Compound; Symmetry; Case; Functional; Remark; Result
AlN; -; W substitutional on Al (W_Al), charge -1, spin 2, about Cs symmetry, nucleus: N with 3 Al at 1.83 to 1.86 Å and 1 W at 2.16 Å, 2.16 Å from the atom with the most spin, mean of 2 alike; HSE06; "sensitive to the k-mesh; the sign means little, as η is near 1"; "quadrupole coupling eQVzz/h of ¹⁴N -0.35 MHz; field-gradient asymmetry η 0.99"
h-BN; P6_3/mmc; O substitutional on N complexed with a N-on-B antisite defect (O_N–N_B), at the measured lattice, charge 0, spin 1/2, about Cs symmetry, nucleus: N with 1 N at 1.39 Å and 2 B at 1.44 to 1.48 Å, 1.39 Å from the atom with the most spin, mean of 2 alike; r2SCAN on HSE06 geometries; -; "quadrupole coupling eQVzz/h of ¹⁴N 3.68 MHz; net spin on the atom (in its Voronoi cell) 0.056 electrons"
beta-Si3N4; -; Mg substitutional on Si complexed with a B substitutional on Si (Mg_Si–B_Si), charge -2, spin 1/2, about Cs symmetry, nucleus: N with 3 Si at 1.72 to 1.76 Å, 2.87 Å from the atom with the most spin, mean of 2 alike; r2SCAN on HSE06 geometries; -; "quadrupole coupling eQVzz/h of ¹⁴N -1.79 MHz; net spin on the atom (in its Voronoi cell) 0.054 electrons"